{"compound": "Mg₅Ag₄Zn₂", "space_group": "P1̄", "method": "r2SCAN meta-GGA", "elastic constant C44 [GPa]": 37.7, "elastic constant C55 [GPa]": 52.2, "elastic constant C66 [GPa]": 14.7, "elastic constant C14 [GPa]": 13.4, "elastic constant C15 [GPa]": -0.7, "elastic constant C16 [GPa]": 0.9}
{"compound": "Rh₂GeSb", "space_group": "Pmn2₁", "method": "r2SCAN meta-GGA", "elastic constant C11 [GPa]": 237, "elastic constant C12 [GPa]": 128, "elastic constant C13 [GPa]": 116, "elastic constant C22 [GPa]": 292, "elastic constant C23 [GPa]": 117, "elastic constant C33 [GPa]": 221}